Computed values

SnGe5S2Te4 (space group Cm) | rev-vdW-DF2 (remark: doubtful) | electron effective mass 0.25 electron masses
CuHg2AlS4 (space group I-42m) | DFT-LDA | electron effective mass 0.07 electron masses
hexagonal Ca₂Zn₂Sb₂O (space group P6₃/mmc) | DFT (PBEsol) | electron effective mass 0.30 electron masses
monoclinic Ca₂OBrI (space group C2/m) | DFT (PBEsol) | electron effective mass 0.86 electron masses
tetragonal YScGa₂O₄Se₂ (space group I4mm) | r2SCAN meta-GGA | electron effective mass 0.26 electron masses
RbCaAuS2 (space group Cmme) | r2SCAN meta-GGA | electron effective mass 0.63 electron masses
Sr2Hf3S8 (space group C2/m) | DFT (PBEsol) (remark: doubtful) | electron effective mass 0.64 electron masses
cubic Zn₃PbTe₄ (space group P4̄3m) | r2SCAN meta-GGA (remark: doubtful: the gap is so narrow that the bands may be inverted) | electron effective mass 0.16 electron masses